DFT results

rMS-RPBEl predicts that BaCuSi in P6$_{3}$/mmc has a ΔE$_{f}$ of -0.21 eV atom⁻¹.